Simulation summary

According to DFT-r2SCAN, SrLa2Zn3 (space group P4/mmm, #123) has a net magnetization of 0.00 μB/atom.

According to DFT-r2SCAN, the 121Sb Mössbauer spectrum of Zr2NiRuSb2 (space group I-42d) has a Sb isomer shift δ (vs. InSb) of 2.59 mm/s, a quadrupole coupling eQV_zz at the Sb site of 2.88 mm/s, a main component Vzz of the EFG tensor at Sb of -6.57 ×10²¹ V/m² and an EFG asymmetry parameter η at the Sb site of 0.95.

At the DFT-r2SCAN level, Ba2AuGe (space group P2_1/m, #11) shows an absorptive part of the interband relative permittivity at 0.5 eV of 8.8, an absorptive part of the interband relative permittivity at 0.75 eV of 11, an absorptive part of the interband relative permittivity at 1 eV of 19, an absorptive part of the interband relative permittivity at 1.25 eV of 18, an absorptive part of the interband relative permittivity at 1.5 eV of 18 and an absorptive part of the interband relative permittivity at 2 eV of 11.

According to DFT-HSE06, HgVSe2 (space group P6_3/mmc, #194) has a computed band gap of 0.00 eV.

At the DFT-r2SCAN level, Sr3Au3Al (space group C2/m) shows a number of 5d electrons per gold atom in filled states of 9.8, a gold 5d band centre (filled states only, Fermi level at zero) of -4.85 eV, a number of 3p electrons per aluminum atom in filled states of 2.7 and an aluminum 3p band centre (filled states only, Fermi level at zero) of -2.65 eV.

According to DFT-r2SCAN, Yb2TcH6 (space group Fm-3m, #225) has a net magnetization of 0.00 μB/atom.

At the r2SCAN shifted to the HSE06 gap level, Ba5NbN5 (space group Pbcm, #57) shows a refractive index along the a axis at 589 nm of 2.76, an index of refraction along b at a wavelength of 589 nm of 2.78 and a real part of the refractive index for E ∥ c at 589 nm of 2.74.

At the DFT-r2SCAN level, Ta5Pt (space group C2/m) (remark: metallic, and in good metals electrons carry most of the heat) shows a bulk-to-shear modulus ratio of 2.75, a longitudinal sound velocity of 4.39 km/s, a shear-wave speed cs of 2.17 km/s, an average sound velocity of 2.44 km/s, a θD of 280 K and a κ_min of 0.72 W/m-K.

According to DFT-r2SCAN, Mg4AuBi (space group P4/mmm, #123) has a N(EF) of 0.32 per eV per atom.

At the DFT-r2SCAN level, HfMn2 (space group P6_3/mmc, #194) shows a main component Vzz of the EFG tensor at Hf of -4.55 ×10²¹ V/m², an EFG asymmetry parameter η at the Hf site of 0.15, a modulus of the hafnium nuclear quadrupole coupling e²Qq/h of 370 MHz and a position of the highest-frequency peak in the hafnium NQR spectrum of 79.2 MHz.

According to DFT-r2SCAN, Y4FeBi (space group C2/c, #15) has a volume dependence of the magnetic moment, ∂ln m/∂ln V of 0.35 and a bulk modulus B of 43.9 GPa.

At the r2SCAN+rVV10 level, uranyl dihydroxide (space group Cmce, #64) shows a mh* along c of 1.4 m₀, a hole effective mass along [100] of 2.5 m₀ and a b-axis hole effective mass of 4.1 m₀.